Ta<sub>2</sub>Nb<sub>2</sub>CrN<sub>5</sub> (space group I4mm), (110) surface plane, 8.6 Å film
functional: BEEF-vdW
remark: not the ground state
average DOS within approximately ±0.2 eV of the Fermi level: 0.336 states/eV per atom
spin polarisation of the electronic states near the Fermi level: 3.96 %
maximum site-projected spin moment: 3.146 μ_B